- gaseous CrMe2⁺, sextet, rearranged, cation of: dimethylchromium: ωB97X-D3(BJ) shortest d(Cr–C) 2.486 angstrom
- amorphous Ta2O5, reaction Ta-O + H2 → Ta-H + H-O of one molecule with one Ta-O bond, at one 2.05 Å bond picked as typical, with the attacked Ta bonded to 6 O, and the leaving O to 3 Ta at angles of 108° and 124° to the bond: PBE0-D3(BJ) on r2SCAN+rVV10 geometries (remark: a learned potential made the glass; reducing the cations instead may be far more favourable; the attacked bond doesn't fully break) calculated Eg (supercell, Γ, product state) 4.84 eV
- S substituting for Al at the coincidence interface of NiAl(110) with two sheets of graphene, one solute atom per 1.04 nm², matched at 9:20 surface cells, rotated by 30°, graphene strained by 0.8% and -1.2%: r2SCAN+rVV10 (remark: not checked against measurements; an idealized interface, with no sites tried inside the graphene) solute binding energy at the most stable site relative to a substitutional site in bulk NiAl, negative if bound -2.03 eV
- the reaction Al(CH3)Br* → AlBr* + CH3* on Al-terminated Al3Ta(110): harmonic transition-state theory on RPBE//rev-vdW-DF2 (remark: the saddle has no imaginary mode on a rigid slab) log10(kf/s⁻¹) at 200 °C 6.1, log10(kf/s⁻¹) at 300 °C 7.2, log10(kf/s⁻¹) at 400 °C 8.0
- perovskite CaTiO3 with 1 Ca replaced by Y and 1 Ti by Al in a supercell of 8 formula units, single SQS, zero stress, space group P1: r2SCAN+rVV10 (remark: not checked against measurements) ECoN(Y) 7.7, greatest distance of any Y atom from its ideal site 0.36 angstrom, avg. bond distance for Ti 1.950 angstrom, shortest Ti–X bond (X = any bonded atom) 1.903 angstrom, ECoN(Ti) 6, greatest distance of any Ti atom from its ideal site 0.05 angstrom
- second transition state in the aqueous cleavage of the Si-N bond of Si(OH)3-NHSiF3 (a cluster model of silicon nitride) by F⁻, 3 further explicit waters, etchant at 1 mol/L, associative path; at this point: Si-N breaks: ωB97M-V/SMD//B3LYP-D4 Wiberg bond index (WBI) for the Si-N bond to the departing group 0.21, central Si atomic charge (IAO) 1.94 e, intrinsic atomic orbital (IAO) charge of the departing nitrogen -1.24 e
- indium gallium oxide (amorphous, 3 In per 1 Ga), In atom (neighbours O at 2.17, 2.20, 2.23, 2.27, 2.30 and 2.39 Å; H at 1.97 Å; nearest metal In at 3.28 Å; 1.97 Å from the defect) at an O vacancy holding two H (charge 0; as two H on metals; the missing O was bonded to 3 In; nearest metals In at 1.9 Å, In at 2.1 Å, In at 2.1 Å, In at 3.7 Å and In at 3.7 Å): LAK on r2SCAN geometries (remark: such values missed their lab check, which had only other elements; a learned potential made the glass) ¹¹⁵In quadrupolar coupling constant C_Q 76 MHz, quadrupolar asymmetry parameter ηQ 0.89
- L12 LaPd3 in Pm-3m, r2SCAN structure: r2SCAN vF (Fermi-surface average) 8.22 ×10⁵ m/s
- surface-bound TiBr2 on aluminum-terminated Al3Ti(110): optB88-vdW//rev-vdW-DF2 (remark: the same calculation in rev-vdW-DF2 missed its lab check) E_f [reference phases: Ti(s), HBr(g), H2(g)] -3.88 eV
- gas-phase oxidative addition of HI to Co(CO)3 to form CoHI(CO)3: transition-state theory with Eckart tunneling on CCSD(T)//ωB97X-D3(BJ) (remark: the same calculation in ωB97M-V missed its lab check on rates; overstated, as the saddle lies below the reactants; may be far slower at low pressure; its basis overbinds saddles with such heavy atoms, so the barrier is probably too low) log10(k∞/cm³ molecule⁻¹ s⁻¹) at 100 °C -9.6, log10(k∞/cm³ molecule⁻¹ s⁻¹) at 200 °C -9.6, log10(k∞/cm³ molecule⁻¹ s⁻¹) at 300 °C -9.8, log10(k∞/cm³ molecule⁻¹ s⁻¹) at 400 °C -10.1
- Cu(111) with 1.1 I/nm² on the terrace, etch step *Cu + *I → CuI(g) (the Cu is an adatom, and takes I from the terrace), simulation cell with a 0.88 nm² cross-section parallel to the surface: r2SCAN+rVV10 (remark: not checked against measurements) reaction energy with the separated products as the final state 3.02 eV, ΔE_rxn before desorption of the products -0.10 eV, E_des(product) 3.11 eV
- F segregant at the coincidence interface between Ir(111) and β-Si3N4(0001), area per solute 1.60 nm², supercell with 25:3 surface cells, rotation angle 30°, in-plane strains in Si3N4 of 3.2% and 3.2%: PBEsol (remark: not checked against measurements; an idealized interface, with no sites tried inside the Si3N4) lowest segregation energy, referenced to a substitutional site in bulk Ir (negative values favour segregation) -4.24 eV
- bare Mo(110), Ga atom (in CH3Ga; bonded to C, and to 4 Mo of the surface) of reacted GaMe3 (split into CH3Ga (on Mo) and 2 × CH3 (on Mo)), coverage 0.89 per nm²: RPBE ΔSCF on r2SCAN+rVV10 geometries (remark: not checked against measurements; other products may be lower) core-level Ga 2p3/2 binding-energy shift (relative to Ga bonded to 3 C in gaseous GaMe3, after adding the adsorbate-free surface's work function) -2.72 eV
- rupture of the Sn–N linkage of Sn(OH)3-NHSn(OH)3, a molecular model of the oxidised tin nitride surface, by the F⁻ anion in aqueous medium, 3 additional explicit water molecules, 1 M etchant, pathway in which the metal first binds the incoming group: ωB97M-V/C-PCM//B3LYP-D4 (remark: this method missed its lab check; the metal has fewer neighbors than in many solids, so may react far more easily than its film; the metal may hold too few waters; ωB97M-V's barriers on metals are below measured ones; forms with a further bridge, which can be much lower, were left out) Δ‡G at 25 °C (greatest increase from the reactants or any preceding local minimum) 68.3 kJ/mol, log10 of the pseudo-first-order Eyring rate constant per bond in s⁻¹ at 25 °C and 1 mol/L etchant 0.8
- uncovered Mo(110) vs. NH2/NH-terminated amorphous Si3N4 (4.3 and 4.3 per nm² respectively), initial uptake of MoCl5 after the inhibitor 1-hexyne (100 Pa; a layer with a one-molecule gap in each cell wherever it stays), partial pressure of the precursor: 10 Pa: transition-state theory on r2SCAN+rVV10 (no better than guessing on published processes) (remark: this method missed its lab check on sticking probabilities; first steps on ideal surfaces, not a film's selectivity; one patch of a glass that a learned potential made; the limits are for a further step that takes 1 s or no time; the slab has a lower form; this approach missed its lab check on selectivity; uptake on Mo(110) is rough; uptake on Si3N4 may be too high) lower bound on the orders of magnitude by which uptake is faster on Mo(110) than on Si3N4 at 400 °C -2.8, lower bound on the orders of magnitude by which uptake is faster on Mo(110) than on Si3N4 at 550 °C -5.1, log10(uptake rate on Mo(110) / uptake rate on Si3N4) at 400 °C, upper limit -0.2, log10(uptake rate on Mo(110) / uptake rate on Si3N4) at 550 °C, upper limit -0.3
- LuAl3 in Pm-3m, chlorine atom occupying an aluminum lattice site: PBEsol (remark: not checked against measurements) ΔEf relative to the most stable Cl site (Al-rich limit set by E_f = 0 for a native defect) 0.74 eV, ΔEf relative to the most stable Cl site (Lu-rich limit set by E_f = 0 for a native defect) 0.00 eV, formation energy relative to the most stable Cl site, at the midpoint of the chemical potential range 0.00 eV
- amorphous InGaZnO4, O atom (bonded to 1 In, 1 Ga and 1 Zn; 2.87 Å from the defect) at an O vacancy (charge +2; the missing O was bonded to 3 In and 1 Ga; nearest metals In at 2.2 Å, Ga at 2.4 Å, In at 2.4 Å, In at 2.6 Å and Ga at 3.4 Å): r2SCAN (remark: not checked against measurements; a learned potential made the glass; without the cell's charged background, about 0.2 eV higher per unit of positive charge; with the core hole its sign may differ) initial-state O 1s binding energy relative to the average for oxygen in the defect-free film -0.06 eV, O 1s binding energy shift in the initial-state approximation, relative to the same atom without the defect 0.27 eV
- H interstitial in 1:1:2 (In:Ga:Zn) amorphous In-Ga-Zn oxide, averaged over samples, Fermi level at EC, chemical potential from ½H2: DD-PBE0 (remark: a learned potential made the glass; not checked against measurements) formation energy at the most stable site in charge state +1 -0.58 eV, ΔEf(q = -1) at the lowest-energy site, with q = -1 limited to the hydride 0.18 eV
- gas-phase reaction SnMe3(OiPr) → SnMe3 + OiPr: PBE0-D3(BJ) (remark: not checked against measurements) reaction enthalpy for bond cleavage at 298 K 330.6 kJ/mol, ΔrS(298 K, 1 bar) 174 J/(mol K)
- amorphous In-Zn oxide (In:Zn = 1:1), In atom (bonded to 6 O; 3.50 Å from the defect) at an O vacancy (charge +2; the missing O was bonded to 3 In and 1 Zn; nearest metals In at 2.1 Å, Zn at 2.5 Å, In at 2.6 Å, In at 2.6 Å and In at 3.5 Å): HSE06 on r2SCAN geometries (remark: such values missed their lab check, which had only other elements; a learned potential made the glass; includes a lasting rearrangement of the glass) ¹¹⁵In quadrupolar coupling constant C_Q -222 MHz
- reaction NbCp(CO)4(g) + 16/3 SiH2Cl2(g) → NbSi2(s) + 10/3 SiHCl3(g) + 5/3 CH3CCH(g) + 4 CO(g) + 5/2 H2(g) + 2/3 HCl(g): rev-vdW-DF2 (remark: this method missed its lab check, putting depositions too far uphill) electronic reaction energy ΔEr 4.53 eV, Gibbs reaction energy at 200 °C, all gases at 1 bar each 0.50 eV, Gibbs reaction energy at 300 °C, all gases at 1 bar each -0.27 eV, Gibbs reaction energy at 400 °C, all gases at 1 bar each -1.04 eV
- shorted FeCAP made of (001)-oriented Pca21 Hf0.5Zr0.5O2 and (111)-oriented, titanium-terminated TiN electrodes, 8 cation planes thick, ordered alloy, rock-salt TiN strained to fit the film, abrupt single-domain model, polarization counted from cubic fluorite, with 1/2 N added for each outermost cation at its top interface, polarized toward the top interface, at the interface that the polarization points toward: r2SCAN+rVV10 (remark: not checked against measurements; the film reconstructed here) areal density of Zr(film)–Ti(electrode) contacts 11.4 per nm², shortest distance from a film zirconium atom to an electrode titanium atom 2.87 angstrom, mean contact distance between the film's zirconium and the electrode's titanium atoms 3.14 angstrom, areal density of Hf(film)–Ti(electrode) contacts 12.6 per nm², shortest distance from a film hafnium atom to an electrode titanium atom 2.90 angstrom, mean contact distance between the film's hafnium and the electrode's titanium atoms 3.40 angstrom
- single Ti atom on free-standing graphene with a six-atom vacancy (one ring removed) whose 6 edge atoms are each terminated by one H: RPBE on r2SCAN+rVV10 geometries (remark: the same calculation in r2SCAN+rVV10 missed its lab check; a site away from the opening is lower) −ΔE_ads at the most stable site, relative to the free atom 1.42 eV, most favorable site energy, adatom on the perfect sheet as reference -0.29 eV
- the reaction cyclo[CH2CH2CHCHCH]* → CpH* + H* on Si-terminated hexagonal MoSi2(10-11): optB88-vdW//rev-vdW-DF2 (remark: not checked against measurements) ΔrE for separately adsorbed species -0.05 eV